Calculated properties

[DFT-LDA] GaN (wurtzite), Li content 12.5% and P content 12.5% of cation sites, stress-free, one quasi-random Ga36Li6P6N48 cell, single domain (remark: not checked against measurements): piezoelectric stress constant e33 = 0.43 C/m2, piezoelectric stress constant e31 = -0.38 C/m2, piezoelectric stress constant e15 = -0.26 C/m2, effective e31 of a clamped film = -0.50 C/m2
[r2SCAN+rVV10 on r2SCAN geometries] Al in Fm-3m, cleavage through a sheet of Pb on Al sites in the (111) plane, 3.63 Pb per nm² or 1 per 4 primitive cells of the plane, neutral cell, cut between atomic planes 2.30 Å apart (remark: not checked against measurements): relaxed W_sep (total for the two surfaces) = 1.003 J/m2
[B3LYP-D4/C-PCM] the third intermediate in the aqueous cleavage of the Si-N bond of Si(NH2)2F-NHSiH3 (a cluster model of silicon nitride) by acid hydrolysis with H3O⁺, 3 further explicit waters, etchant at 1 mol/L, associative path; at this point: adduct: Si(central)–N(leaving) bond length = 1.732 Å, Si–O distance to the incoming group = 1.638 Å, new bond–leaving group bond angle = 123 deg
[r2SCAN+rVV10] TiO2 (anatase, 8 f.u.) with Y on 1 of the Ti sites and 1 Li in interstitial positions, lowest arrangement found, stress-free, space group P1 (remark: not checked against measurements; functionals give different space groups): effective coordination number of Ti = 5.7, maximum displacement d_max of Ti from its ideal site = 0.30 Å, maximum displacement d_max of O from its ideal site = 0.66 Å, average bond length at the Li sites = 1.931 Å, min. Li bond length = 1.898 Å, effective coordination number of Li = 5
[DFT (PBEsol)] amorphous SiO2 slab bearing 4.1 OH per square nanometer of surface, band of the Si-O stretch of OH bonded to Si (mixed with the motion of the slab's own bonds; the 3rd highest in wavenumber of 3 such; 2 modes per cell) at the reacting site after the step O-SiHCl2* + H2O → O-SiHCl(OH)* + HCl (earlier: SiHCl3 binds at O-H and loses Cl as HCl), 1.5 nm² cell (remark: such values missed their lab check in r2SCAN+rVV10; one small patch, and a learned potential made the glass; the product may have lower forms): harmonic vibrational frequency (intensity-weighted average) = 915 cm⁻¹
[r2SCAN+rVV10] clean Si(001)-(2×1) surface, band of the symmetric Si-H stretch of SiH2 bonded to two Si (one mode per cell) at the reacting site after the step SiH2(g) → SiH2* (at the two atoms of one dimer (bare Si and bare Si)), 2.4 nm² cell (remark: not checked against measurements; this method's intensities are noisy on Si and Ge, and weak ones by twofold or more; the product may have lower forms): IR intensity per cell from the dynamic dipole normal to the surface = 36 km/mol
[r2SCAN-D4//ωB97M-V] gas-phase reaction Ti(NHMe)4 → TiH(NHMe)3 + HN=CH2 (remark: not checked against measurements; the saddle lies below the separated products): ΔH‡ (298 K), one step = 179.7 kJ mol⁻¹
[HSE06 hybrid DFT] zinc-blende Si0.5Ge0.5 in No. 216, (V_Si–P_Ge) defect complex, an ordered alloy, charge -2, spin 1/2, about Cs symmetry, nucleus: Ge with 3 Si at 2.42 to 2.47 Å, with the most spin, mean of 2 alike (remark: the isotropic part lacks core polarization): isotropic ⁷³Ge hyperfine constant = -215 MHz, ⁷³Ge dipolar hyperfine constant T (A∥ = a_iso + 2T) = -8.22 MHz